Computed values

Sr₃Ag₄Ga₄ in No. 71
functional: DFT (r2SCAN)
cell volume per atom: 24.2 Å^3/atom

TiMoN₂ in No. 194
functional: r²SCANh
volumetric mass density: 7.39 g/cm3
energy relative to competing phases: 226 meV atom⁻¹